Calculated properties

According to DD-PBE0 on HSE06 geometries, a pair made of an O-site vacancy and Mg replacing Zr in monoclinic ZrO2 (charge +1, spin 1/2, on the O site with 3 Zr at a mean 2.09 Å, about C1 symmetry, nucleus: Zr with 7 O at 2.04 to 2.28 Å, 4.64 Å from the atom with the most spin) (remark: this charge is never the stable one) has a CQ(⁹¹Zr) of -24.4 MHz and a site spin magnetisation (Voronoi-cell integration) of 0.002 electrons.
According to HSE06, Au on Hf's site in HfZrO4 (Pc) (polar orthorhombic phase, Hf and Zr in alternate (001) planes, charge -2, spin 1/2, about C1 symmetry, nucleus: Zr with 7 O at 2.05 to 2.23 Å, 3.44 Å from the atom with the most spin) (remark: not checked against measurements) has a CQ(⁹¹Zr) of -21.3 MHz and a nuclear quadrupole coupling asymmetry η of 0.48.